Simulation summary

ZrInAl2 in I4/mmm, (111) surface; r²SCAN; workfunction 4.29 eV
Na2BiScTe4 in P2/m; r2SCAN+rVV10; modulus of elasticity in shear 21 GPa; modulus of elasticity in tension 53 GPa
CsScF4 in P-62m; r²SCAN; average surface energy of the equilibrium crystal shape 0.26 J/m^2; largest {hkl} Wulff area fraction 65 %; Wulff shape flatness 1; equilibrium morphology sphericity 0.89
Ba5Sn2O9 in C2/m; r²SCAN; mass per unit volume 6.48 g/cm^3; energy above the lowest-energy combination of other phases 27 meV per atom; cohesive energy 5.25 eV atom⁻¹
CaPtMoO6 in P312; r2SCAN+rVV10; total magnetic moment per atom 0.00 Bohr magnetons per atom
Ba6SrO7 in R-3; r²SCAN; modulus of elasticity in shear 39 GPa; modulus of elasticity in tension 100 GPa
Mg13Cd7Zn14GeSe35 in P1; HSEsol; ΔE_f -0.99 eV atom⁻¹
Cs3Cu2Br5 in Pnma; HSE06; calculated energy band gap 3.90 eV
(021)-oriented BaCu6Si2 surface in Cmcm; r²SCAN; specific surface energy 1.11 J/m^2
Ru4Ga3As3 in C222; r2SCAN+rVV10; volume 15.2 Å³ per atom
CuGaSnSeS3 in C2/m; HSE06; calculated direct gap E_g^dir 1.53 eV; calculated band gap including spin-orbit coupling 1.36 eV; mass per unit volume 5.03 g/cm^3; energy above the lowest-energy combination of other phases 84 meV per atom
MgNbWO6 in P21212; r2SCAN+U; ΔE_f -2.73 eV atom⁻¹
MgZrN2 in I41/amd; GGA-PBEsol; total magnetic moment per atom 0.00 Bohr magnetons per atom
ZnCoO3 in C2/c; HSE06; calculated energy band gap 2.00 eV
Li6ZnSi3Te2Se8 in C2; HSE06; calculated direct gap E_g^dir 3.13 eV; calculated band gap including spin-orbit coupling 2.94 eV
AgCu2TaTe4 in P-42m; r2SCAN+rVV10; volume 27.7 Å³ per atom